Crystal & Case & Functional & Remark & A$_{iso}$(¹⁰³Rh) [MHz] & Anisotropic ¹⁰³Rh hyperfine constant b (A∥ = a + 2b) [MHz] \\
\hline
antiferrodistortive strontium titanate & Rh$_{Ti}$, charge +1, spin 1, about C1 symmetry, nucleus: Rh with 6 O at 1.86 to 1.99 Å, part of the defect and with the most spin & HSE06 & transition-metal guests' couplings missed their lab check; some of the distortion may be the host's own; the orbital term is left out, and may be large & 36.9 & -10.7 \\
cubic diamond (carbon) & Rh$_{C}$, charge 0, spin 1/2, about C3v symmetry, nucleus: Rh with 12 C at 1.83 to 2.57 Å, part of the defect, 1.83 Å from the atom with the most spin & PBEsol on HSE06 geometries & transition-metal guests' couplings missed their lab check; the orbital term is left out, and may be large & -14.1 & -33.0 \\